With r²SCAN, we obtain for AlPt6Y [P4/mmm, no. 123] a theoretical VBM–CBM gap of 0.00 eV.
With HSE, we obtain for IrSrF6 [Fm-3m, no. 225] a theoretical VBM–CBM gap of 2.06 eV.
Calculations on TiYP [Pnma, no. 62] with r²SCAN yield a theoretical VBM–CBM gap of 0.00 eV.
Calculations on Al4Ir3 [R-3m, no. 166] with r²SCAN yield a theoretical VBM–CBM gap of 0.00 eV.
Calculations on Na2IrO6H6 [P-1, no. 2] with HSE yield a theoretical VBM–CBM gap of 1.99 eV.
Calculations on AuCu2CsS2 [C2/m, no. 12] with HSE yield a theoretical VBM–CBM gap of 2.31 eV.
Experimentally, Mg3As2 (cubic, Ia-3) has a band gap of 2.6 eV. With r²SCAN, we obtain for Mg3As2 [P42/nmc, no. 137] a theoretical VBM–CBM gap of 1.72 eV.
Calculations on BaSn2Cl6 [C2/m] with HSE yield a theoretical VBM–CBM gap of 3.98 eV.
With HSE, we obtain for Ba2CmReO6 [Fm-3m] a theoretical VBM–CBM gap of 0.54 eV.
When PtS2 (P-3m1) is measured, the band gap is 0.95 eV (layer-type structure). With HSE, we obtain for PtS2 [Pnma, no. 62] a theoretical VBM–CBM gap of 1.11 eV.
Calculations on CuRhCaSi2 [I-4m2, no. 119] with r²SCAN yield a theoretical VBM–CBM gap of 0.00 eV.
With r²SCAN+rVV10, we obtain for Cs3Pa3US8 [R-3m] a theoretical VBM–CBM gap of 0.00 eV.